| crystal | system | method | remark | average Be bond length [Å] | minimum bond length around Be [Å] | effective co-ordination number of beryllium | largest beryllium shift from the ideal position [Å] | average Mg bond length [Å] | minimum bond length around Mg [Å] |
|---|---|---|---|---|---|---|---|---|---|
| Be-doped rock-salt MgO (2 Be replacing Mg in 16 formula units) | single SQS, (111) film coherently strained to TiN, space group P1 | r2SCAN+rVV10 | not checked against measurements | 1.620 | 1.588 | 3 | 0.83 | 2.097 | 1.993 |